{"compound": "Cs2Pb2I3Br3", "space_group": "No. 25", "method": "DFT (PBEsol)", "density ρ [g/cc]": 4.821, "mean nearest-neighbour (NN) spacing [Å]": 3.184, "lattice parameter along the a axis [Å]": 6.067, "unit-cell parameter b [Å]": 8.541, "unit-cell parameter c [Å]": 8.646, "average nearest-neighbor distance at the 2-coordinate I site [Å]": 3.107}
{"compound": "MgSnGe2O4", "space_group": "No. 8", "method": "SevenNet-l3i5 (machine-learned potential)", "remark": "doubtful: it includes the strain energy of another functional's geometry", "ΔEf [eV per atom]": -1.34}
{"compound": "TiSi4C5", "space_group": "I-4m2", "method": "DFT (r2SCAN)", "ΔEf [eV per atom]": -0.28}
{"compound": "CdSn2ZnO4", "space_group": "No. 44", "system": "3 GPa", "method": "r2SCAN+rVV10", "effective mass of electrons [m_e]": 0.75}
{"compound": "B2NP", "space_group": "Amm2", "method": "r2SCAN+D4", "volume per atom [Å3/atom]": 12.6}
{"compound": "TiVC2", "space_group": "No. 166", "system": "under biaxial strain of -2% in the (11-20) plane", "method": "PET-OMAD-S (machine-learned potential)", "E_strained − E_unstrained [meV atom⁻¹]": 12.76, "average in-plane normal stress (+ tensile, − compressive) [GPa]": -11.62}
{"compound": "CdMnTi2O6", "space_group": "No. 146", "method": "DFT (PBE)", "remark": "doubtful", "hole eff. mass (directional harmonic avg.) [m_e]": 3.721}
{"compound": "GeSiP2", "space_group": "No. 8", "system": "under biaxial strain of +1.5% in the (010) plane", "method": "WC", "density of electronic states g(E) within roughly 0.2 eV on either side of the Fermi level [states/eV per atom]": 0.196, "mean Fermi velocity ⟨vF⟩ [10⁵ m/s]": 12.90}
{"compound": "Si5GeN8", "space_group": "Pm", "system": "+3% biaxial strain in the (001) plane", "method": "PET-MAD-S 1.6 (machine-learned potential)", "volume per atom [Å3/atom]": 11.1}
{"compound": "HfSnGe2O8", "space_group": "No. 8", "method": "MACE-MPA-0 (machine-learned potential)", "lowest q = 0 optical phonon frequency ν_opt (minus sign if imaginary) [cm^-1]": 82.59}
{"compound": "HfMoCN", "space_group": "No. 160", "method": "PW91", "density of electronic states g(E) within roughly 0.2 eV on either side of the Fermi level [states/eV per atom]": 0.391, "mean Fermi velocity ⟨vF⟩ [10⁵ m/s]": 5.138}
{"compound": "Re2HgGa", "space_group": "No. 123", "method": "DFT (PBEsol)", "ΔEf [eV per atom]": 0.65}